Task: estimate the LAK on r2SCAN geometries result for a Zn atom (bonded to 3 O; to 4 O without the defect; 3.22 Å from the defect) at interstitial H (charge -1; as a hydroxyl; nearest metals Ga at 2.4 Å, Ga at 2.5 Å, Zn at 2.5 Å, Ga at 2.8 Å and In at 2.8 Å) in amorphous InGaZnO4 (cooled at 3 K/ps) (remark: such values missed their lab check; a learned potential made the glass; the structure isn't a minimum in HSE06; metals trap two of the electrons, and in HSE06 such forms are almost never as stable as charge +1; includes a lasting rearrangement of the glass).
Answer: ⁶⁷Zn C_Q 18.3 MHz